Calculated properties

## Ag2I3Br [#2]
HSE06, with r2SCAN's spin-orbit correction results
theoretical band gap in the cell: 1.47 eV

## CuAs2O6 [#12]
r2SCAN+U+rVV10 results
net magnetic moment: 0.00 μB/atom

## Ba5Ru2O9(O2) [C2/c]
r2SCAN results
theoretical band gap: 1.46 eV

## columbite FeNb2O6
r2SCAN+U results
density: 5.39 g/cm³
energy above competing phases: -56 meV/atom